Calculated properties

C5H5CuIN3O (space group C2/c) by r2SCAN+rVV10 → electron effective mass m* 11.00 m_0
LiCuGeF6 (space group P-31c) by DFT (r2SCAN) → electron effective mass m* 0.59 m_0